We ran r2SCAN+rVV10 on TlLaSe4 [P4/nbm] and found that its V/N is 28 Å³ per atom.